DFT results

CuAlSeS [I212121, orthorhombic] by r2SCAN+rVV10 -> V/N 19.7 A^3/atom
CaGaSi [I41md] by DFT-r2SCAN -> V/N 21.1 A^3/atom